Computed values

* RbO2, (100)-oriented slab, about 10 Å thick, with potassium in place of the outermost rubidium: DFT-r2SCAN calculated band gap 0.00 eV
* (010)-oriented Ca2AlSi surface (Amm2, no. 38), 11.1 Å thin film: r²SCAN+D3(BJ)-ATM calculated band gap 0.00 eV
* (11-20)-oriented Na4HgP2 surface (R-3m, no. 166), 7.5 Å thin film: HSE06@PBE calculated band gap 1.12 eV
* (001)-oriented Nb8Fe surface (Fmmm, no. 69), 20.5 Å thin film: DFT-HSE06 calculated band gap 0.00 eV
* Mo2S2SeTe (C2/m, no. 12), isolated sheet, N = 3 layers: TASK calculated band gap 1.22 eV
* (001)-oriented PtSbSe surface (P213, no. 198), 12.7 Å thin film: DFT-PBEsol calculated band gap 0.00 eV
* Sc2HfCu (P4/mmm), (110) surface, 8.9 Å film: DFT-HSE06 calculated band gap 0.00 eV
* (11-20)-oriented Au2SnSb surface (R3m, no. 160), 4.1 Å thin film: HISS+SOC calculated band gap 0.00 eV
* FeGe2, (100)-oriented slab, about 9 Å thick, with lead in place of the outermost germanium: DFT-HSE06 calculated band gap 0.00 eV
* CsSnFBr2 (P21/m, no. 11): vdW-DF3-opt1 calculated band gap 2.70 eV
* TiVO4 (I41md): DFT-r2SCAN calculated band gap 0.00 eV
* Fe3CoNi (P4mm), (110) surface, 6.9 Å film: HISS calculated band gap 0.00 eV
* (311)-oriented RhIn2 surface (Fm-3m, no. 225), 11.4 Å thin film: r²SCAN+SOC calculated band gap 0.00 eV
* (010)-oriented Ba2AlSiP surface (P21/m, no. 11), 13.0 Å thin film: HSE12 calculated band gap 0.87 eV
* (110)-oriented IrRhAl2 surface (Fm-3m, no. 225), 10.5 Å thin film: DFT-PBEsol calculated band gap 0.00 eV
* FeMnCo2Ni8 (P-31m): PBEsol+DMFT calculated band gap 0.00 eV
* Mg4TeS3 (Amm2): SOGGA calculated band gap 1.99 eV
* (10-11)-oriented RuIr4 surface (R-3m, no. 166), 4.7 Å thin film: DFT-HSE06 calculated band gap 0.00 eV
* (11-20)-oriented Pb2CdSeTe2 surface (P3m1, no. 156), 10.9 Å thin film: DFT-HSE06 calculated band gap 1.55 eV
* NbIr3 (P63/mmc, no. 194): HSEsol calculated band gap 0.00 eV
* Ti2Sn3SSe9 (Cm), sheet, 2 layers: HSE03 calculated band gap 0.00 eV
* (001)-oriented TiNiAl2 surface (Cmcm, no. 63), 6.2 Å thin film: DFT-r2SCAN calculated band gap 0.00 eV
* (110)-oriented CaBiO2I surface (Cmcm, no. 63), 20.9 Å thin film: DFT-HSE06 calculated band gap 3.94 eV
* LaLu2AlO6 (Pmn21): DFT-HSE06 calculated band gap 5.22 eV
* LaYFe2CGe2 (Cm, no. 8): DFT-HSE06 calculated band gap 0.00 eV
* Mg2CdO3 (Cc), (010) surface, 15.1 Å film: DFT-HSE06 calculated band gap 3.10 eV
* (0001)-oriented Fe2Al surface (P-3m1, no. 164), 12.7 Å thin film: DFT-HSE06 calculated band gap 0.00 eV
* FeCoAl2 (Fm-3m), (110) surface, 10.0 Å film: MS1 (remark: doubtful) calculated band gap 0.00 eV
* Ta3Mo3C4 (P4mm, no. 99): DFT-HSE06 calculated band gap 0.00 eV
* (10-10)-oriented CaAuSb surface (P63mc, no. 186), 4.0 Å thin film: DFT-HSE06 calculated band gap 0.45 eV
* (100)-oriented Ta4Ru surface (I4/m, no. 87), 7.2 Å thin film: HSE12s calculated band gap 0.00 eV
* (11-20)-oriented CdHgSSe surface (P3m1, no. 156), 4.2 Å thin film: HSEsol calculated band gap 2.60 eV